trigonal Ba3Fe3NbSi2O14 (space group No. 150)
functional: r²SCAN+U
phonon cut-off frequency ν_max: 1016 cm^-1
maximum longitudinal phonon frequency at the Gamma point: 1004 cm^-1
average phonon frequency: 374 cm^-1
Debye temperature from the mean lattice vibrational frequency: 718 K
largest gap in the vibrational density of states (VDOS): 98 cm^-1
vibrational energy at 0 K: 69.6 meV/atom

orthorhombic Ca2PN3 (space group No. 64), electron carriers
functional: r²SCAN + SOC
S at carrier concentration 1e+18 cm⁻³ and T = 900 K: -679 μV K⁻¹
S at carrier concentration 1e+19 cm⁻³ and T = 900 K: -482 μV K⁻¹
S at carrier concentration 1e+20 cm⁻³ and T = 900 K: -294 μV K⁻¹
S at carrier concentration 1e+21 cm⁻³ and T = 900 K: -139 μV K⁻¹

monoclinic BaYFe4O7 (space group No. 5)
functional: r²SCAN+U
nearest-neighbour Fe–O distance: 1.89 Å
nearest-neighbour Y–O distance: 2.23 Å
nearest-neighbour Ba–O distance: 2.75 Å

monoclinic Y2Ag2Te3Se (space group No. 8), electron carriers
functional: HSE06 + SOC
S at carrier concentration 1e+18 cm⁻³ and T = 900 K: -634 μV K⁻¹
S at carrier concentration 1e+19 cm⁻³ and T = 900 K: -438 μV K⁻¹
S at carrier concentration 1e+20 cm⁻³ and T = 900 K: -246 μV K⁻¹
S at carrier concentration 1e+21 cm⁻³ and T = 900 K: -111 μV K⁻¹